{"formula": "α-cristobalite SiO2(101) surface with 4.9 single silanol groups per nm²", "case": "band of the N-C stretch of CH3 bonded to N (mixed with the skeletal bend at Hf bonded to three N and two O; N-C stretch of CH2 bonded to C and N; one mode per cell) at the reacting site after the step O-H* + Hf(NEtMe)4 → O-Hf(NEtMe)3* + HNEtMe, in-plane cell area of 1.6 nm²", "xc": "rev-vdW-DF2", "remark": "such values missed their lab check in r2SCAN+rVV10; the product may have lower forms", "ν̃_harm [cm⁻¹]": 1123}
{"formula": "elemental silicon (Si)", "case": "H interstitial paired with Bi at a substitutional site, charge 0, C3v symmetry, local vibrational mode: the 2nd highest of 2, a bend or wag of H across its bond to Si, 2-fold degenerate", "xc": "DFT (r2SCAN)", "ν_harm [cm⁻¹]": 799, "vibrational wavenumber in the harmonic approximation using a cell with 64 sites and a single k point [cm⁻¹]": 810, "ω_harm (defect H → D) [cm⁻¹]": 572}
{"formula": "beta-trisilicon tetranitride", "case": "H interstitial paired with substitutional Ti on the Si site, charge -1, Cs symmetry, local vibrational mode: the 8th highest of 8, mostly of atoms other than the defect's H, in a phonon gap", "xc": "DFT (r2SCAN)", "remark": "its lab check passed, but had no case like this; may lie within the host's longitudinal optical band", "ν_harm [cm⁻¹]": 762}
{"formula": "hydroxylated α-Al2O3(0001), with 15.3 bridging OH per nm²", "case": "band of the O-H stretch of hydrogen-bonded OH bonded to two Al and Mo (the higher in wavenumber of 2 such; one mode per cell) at the reacting site after the step O-H* + MoOCl4 → O-MoOCl3* + HCl, 1.4 nm² cell", "xc": "r²SCAN+rVV10", "remark": "such values missed their lab check in r2SCAN+rVV10; the product may have lower forms", "ν̃_harm [cm⁻¹]": 3557, "harmonic freq. (deuterated, H → D) [cm⁻¹]": 2590}
{"formula": "m-zirconium oxide", "case": "H interstitial paired with an O vacancy, charge 0, at a 3-fold site of O, C1 symmetry, local vibrational mode: the highest of 2", "xc": "RPBE at r²SCAN's lattice", "remark": "the H fills the vacancy", "ν_harm [cm⁻¹]": 1386}
{"formula": "hydroxylated (-111) surface of monoclinic HfO2 with 2.3 terminal OH/nm² and 2.3 bridging OH/nm²", "case": "band of the antisymmetric Hf-O stretch of O bonded to two Hf (mixed with the antisymmetric Hf-O stretch of O bonded to three Hf; one mode per cell) at the reacting site after the step O-H* + O-HfCl3* → (O)2HfCl2* + HCl (earlier: HfCl4 binds at O-H and loses Cl as HCl), in-plane cell area of 1.3 nm²", "xc": "DFT (PBEsol)", "remark": "such values missed their lab check in r2SCAN+rVV10; the product may have lower forms", "ν̃_harm [cm⁻¹]": 804}
{"formula": "AlN(10-10) with NH2 and H coadsorbed one per site on all first-layer Al and N atoms respectively", "case": "band of the rock of CH3 bonded to N (mixed with the rock of CH3 bonded to C; skeletal bend at N bonded to two C and Hf; the 3rd highest in wavenumber of 3 such; one mode per cell) at the reacting site after the step N-H* + Hf(NEtMe)4 → N-Hf(NEtMe)3* + HNEtMe, in-plane cell area of 0.9 nm²", "xc": "r²SCAN+rVV10", "remark": "noisy force constants; the product may have lower forms", "ν̃_harm [cm⁻¹]": 558, "harmonic freq. (deuterated, H → D) [cm⁻¹]": 482}
{"formula": "β-gallia", "case": "interstitial O paired with interstitial O, charge +2, at a 3-fold site of O, C1 symmetry, local vibrational mode: the 2nd highest of 2, shared by the defect's O and O", "xc": "DFT (r2SCAN)", "remark": "its lab check passed, but had no case like this", "ν_harm [cm⁻¹]": 920, "vibrational frequency in the harmonic approximation with both oxygen atoms of the defect as oxygen-18 rather than oxygen-16 [cm⁻¹]": 893}
{"formula": "hafnium zirconate (HfZrO4)", "sg": "Pc", "case": "H interstitial paired with an O vacancy, polar orthorhombic phase, Hf and Zr in alternate (001) planes, charge +1, at a 3-fold site of O, C1 symmetry, local vibrational mode: the 3rd highest of 3", "xc": "DFT (r2SCAN)", "remark": "the H fills the vacancy; the structure may be metastable in r2SCAN; may lie within the host's longitudinal optical band", "ν_harm [cm⁻¹]": 809}
{"formula": "Ge(100)-(2×1), with one OH and one H on each dimer, and every OH on the same side of the row", "case": "loss peak (mostly the O-H stretch of OH bonded to Ge) in the infrared difference spectrum (after less before, reacting groups only, field normal to the surface, 20 cm-1 line width) of the step O-H* + SiMe3(NMe2) → O-SiMe3* + HNMe2, 1.3 nm² cell", "xc": "r²SCAN+rVV10", "remark": "the product may have lower forms", "ν̃_harm [cm⁻¹]": 3759}